At the r2SCAN+rVV10 level, a tetragonal P4mm PbTiO₃(001) ferroelectric capacitor with Al(001) electrodes under short-circuit boundary conditions (16 cation planes thick, ending in TiO2 below and PbO above, fcc Al strained to fit the film, abrupt single-domain model, polarized toward the top interface, at the interface that the polarization points away from) (remark: not checked against measurements) shows a d(outermost film cations–first electrode plane) of 2.29 Å, a buckling of the first electrode layer of 0.00 Å, an areal charge density σ of the nearer electrode half from Bader analysis of 7.43 e/nm², an average Bader charge per O atom in the film's outermost O layer of -1.43 e and a maximum vertical offset Δz of the film's O from its outermost cations (positive toward the electrode) of 0.46 Å.
According to r2SCAN+rVV10, a shorted FeCAP made of (111)-oriented Pca21 Hf₀.₅Zr₀.₅O₂ and Ru(0001) electrodes (6 cation planes thick, ordered alloy, hcp Ru strained to fit the film, abrupt single-domain model, polarization counted from cubic fluorite, with Mo in place of the metal of the electrode's first plane at its top interface, polarized toward the top interface, at the interface that the polarization points toward) (remark: not checked against measurements) has a d(outermost film cations–first electrode plane) of 2.67 Å, a buckling of the first electrode layer of 0.38 Å, an areal charge density σ of the nearer electrode half from Bader analysis of 1.08 e/nm², an average Bader charge per O atom in the film's outermost O layer of -1.31 e and a maximum vertical offset Δz of the film's O from its outermost cations (positive toward the electrode) of 1.17 Å.
According to r2SCAN+rVV10, a shorted capacitor of polar (Pca21) HfO2 (001) between W(110) electrodes (8 cation planes thick, bcc W strained to fit the film, abrupt single-domain model, polarization counted from cubic fluorite, with 1 O removed for each outermost cation at its top interface, polarized toward the top interface, at the interface that the polarization points away from) (remark: not checked against measurements) has a d(outermost film cations–first electrode plane) of 2.75 Å, a buckling of the first electrode layer of 0.25 Å, an areal charge density σ of the nearer electrode half from Bader analysis of 2.92 e/nm², an average Bader charge per O atom in the film's outermost O layer of -1.26 e and a maximum vertical offset Δz of the film's O from its outermost cations (positive toward the electrode) of 1.44 Å.
At the r2SCAN+rVV10 level, a tetragonal P4mm PbTiO₃(001) ferroelectric capacitor with Au(001) electrodes under short-circuit boundary conditions (16 cation planes thick, ending in TiO2 below and PbO above, fcc Au strained to fit the film, abrupt single-domain model, polarized toward the top interface, at the interface that the polarization points away from) (remark: not checked against measurements; the electrode is strained by up to 5.7%) shows a d(outermost film cations–first electrode plane) of 2.56 Å, a buckling of the first electrode layer of 0.00 Å, an areal charge density σ of the nearer electrode half from Bader analysis of 1.70 e/nm², an average Bader charge per O atom in the film's outermost O layer of -1.15 e and a maximum vertical offset Δz of the film's O from its outermost cations (positive toward the electrode) of 0.31 Å.